Simulation summary

AuCuZn2 in Pmmn, No. 59, (100) slab, 11.0 Å film by r2SCAN+D3(BJ)-ATM → electron work function 4.75 eV
magnesium orthogermanate (Mg2GeO4) in Pbam, No. 55, (010) slab, 9.0 Å film by r2SCAN → specific surface energy 1.43 J/m2
Y4GaTeSe2 in P2/m, No. 10, neutral Se-site vacancy (V_Se) (site 2 of 2), 32-atom cell by HSE06 → electronic density of states near the Fermi level (within about 0.4 eV) 0.349 states/eV per atom
Sr2MgZn in P4/mmm, No. 123, Li on the Zn site (Li_Zn), 25% Li by HISS → electronic density of states near the Fermi level (within about 0.4 eV) 0.739 states/eV per atom